First-principles data

[r²SCAN with a full core hole] a-GaZnO (Ga:Zn = 1:1), O atom (neighbours Ga at 1.85 Å (which has 4 O), Zn at 1.92 Å (4 O), Zn at 2.04 Å (5 O)), non-defective cell, melt-quench realization 2, spectrum broadened by 1 eV, photon energies calibrated using the experimental ZnO peak (remark: not checked against measurements; a learned potential made the glass): cross section at the 1st of 4 maxima in the O K-edge NEXAFS spectrum = 1.08 Mb, peak absorption cross section at the oxygen K edge (2nd peak out of 4) = 0.54 Mb, σ_abs at the 3rd of 4 O K-edge peaks = 0.52 Mb, maximum cross-section of the 4th of 4 peaks in the O K-edge absorption spectrum = 0.43 Mb
[r²SCAN with a full core hole] amorphous In-Ga-Zn oxide (In:Ga:Zn = 1:3:2), O atom (neighbours Ga at 1.88 Å (which has 4 O), Ga at 2.00 Å (4 O), Zn at 2.12 Å (5 O), In at 2.29 Å (5 O)), defect-free, quenched sample 6, 1 eV broadening, energy scale calibrated to ZnO's measured peak (remark: not checked against measurements; a learned potential made the glass): cross section at the 1st of 2 maxima in the O K-edge NEXAFS spectrum = 1.12 Mb, peak absorption cross section at the oxygen K edge (2nd peak out of 2) = 0.87 Mb